{"formula": "(0001)-oriented Mg3YZn3 surface", "sg": "P6_3/m", "case": "4.5 Å thin film", "xc": "r2SCAN", "mean nearest-neighbor separation [Å]": 2.753, "slab thickness between the outermost nuclei [Å]": 2.645, "minimum distance between any two atoms [Å]": 2.722}
{"formula": "Rh3Al4", "sg": "R-3m", "case": "(0001) surface, 20.2 Å film", "xc": "r2SCAN", "mean nearest-neighbor separation [Å]": 2.508, "slab thickness between the outermost nuclei [Å]": 18.42, "minimum distance between any two atoms [Å]": 2.480}
{"formula": "TiIr2", "sg": "Cmmm", "case": "(100) surface, 7.7 Å film", "xc": "r2SCAN", "mean nearest-neighbor separation [Å]": 2.626, "slab thickness between the outermost nuclei [Å]": 5.772, "minimum distance between any two atoms [Å]": 2.594}
{"formula": "(110)-oriented Tl5BiSe4 surface", "sg": "C2/m", "case": "8.3 Å thin film", "xc": "HSE06", "mean nearest-neighbor separation [Å]": 2.880, "slab thickness between the outermost nuclei [Å]": 8.628, "minimum distance between any two atoms [Å]": 2.685}
{"formula": "(100)-oriented ε-Ag3Sn surface", "sg": "Pmmn", "case": "9.6 Å thin film", "xc": "r2SCAN", "mean nearest-neighbor separation [Å]": 2.931, "slab thickness between the outermost nuclei [Å]": 7.363, "minimum distance between any two atoms [Å]": 2.904}
{"formula": "(110)-oriented Ti3Cu2Al4 surface", "sg": "C2/m", "case": "11.2 Å thin film", "xc": "r2SCAN", "mean nearest-neighbor separation [Å]": 2.504, "slab thickness between the outermost nuclei [Å]": 9.916, "minimum distance between any two atoms [Å]": 2.388}
{"formula": "Pt2Si3", "sg": "P63/mmc", "case": "(10-10) surface, 6.8 Å film", "xc": "r2SCAN", "mean nearest-neighbor separation [Å]": 2.378, "slab thickness between the outermost nuclei [Å]": 5.491, "minimum distance between any two atoms [Å]": 2.274}
{"formula": "(110)-oriented NbRuNiAl surface", "sg": "F-43m", "case": "8.6 Å thin film", "xc": "r2SCAN", "mean nearest-neighbor separation [Å]": 2.539, "slab thickness between the outermost nuclei [Å]": 6.530, "minimum distance between any two atoms [Å]": 2.463}
{"formula": "(100)-oriented K2CuVSe4 surface", "sg": "Fddd", "case": "6.9 Å thin film", "xc": "r2SCAN", "mean nearest-neighbor separation [Å]": 2.569, "slab thickness between the outermost nuclei [Å]": 6.233, "minimum distance between any two atoms [Å]": 2.249}
{"formula": "(10-10)-oriented hexagonal Laves phase Be2Re surface", "case": "7.5 Å thin film", "xc": "PBEsol", "mean nearest-neighbor separation [Å]": 2.245, "slab thickness between the outermost nuclei [Å]": 6.389, "minimum distance between any two atoms [Å]": 2.064}
{"formula": "HfB", "sg": "Cmcm", "case": "(001) surface, 9.6 Å film", "xc": "r2SCAN", "mean nearest-neighbor separation [Å]": 2.129, "slab thickness between the outermost nuclei [Å]": 8.172, "minimum distance between any two atoms [Å]": 1.780}
{"formula": "(110)-oriented La2AgP2O surface", "sg": "C2/m", "case": "8.0 Å thin film", "xc": "HSE06", "mean nearest-neighbor separation [Å]": 2.359, "slab thickness between the outermost nuclei [Å]": 6.956, "minimum distance between any two atoms [Å]": 2.177}